formula & space group & method & colour CIELAB (L*) & colour CIELAB (a*) & colour CIELAB (b*) & colour CIELAB (C*) \\
\hline
Ir$_{3}$Cu & C2/m & DFT (r2SCAN) & 89 & 1 & 2 & 3 \\